Computed values

* BaAu2GaGe (barium gold gallium germanide) [I-4m2]: r²SCAN ratio of absorption cross-section to particle volume for a small sphere suspended in water at wavelengths of 400 to 700 nm 20 μm²/μm³, ratio of absorption cross-section to particle volume for a small sphere suspended in water at wavelengths of 700 to 1350 nm 4.8 μm²/μm³